Calculated properties

Calculations on N2H4(ads) → NH2NH(ads) + H(ads) on Mo(110) at a Br precoverage of 3.6 nm⁻² (lateral cell area: 1.12 nm²) with r2SCAN+rVV10//rev-vdW-DF2 (remark: not checked against measurements) yield a Δ_rE for separately adsorbed species of -1.10 eV. With r2SCAN+rVV10//rev-vdW-DF2, we obtain for the reaction Ru(acac)2(CO)2* → Ru(CH3C(O)CHC(CH2)O)(acac)(CO)2* + H* on Ru(10-15) (acac: acetylacetonate) (remark: this method puts whole depositions too far uphill) a Δ_rE for separately adsorbed species of -2.36 eV.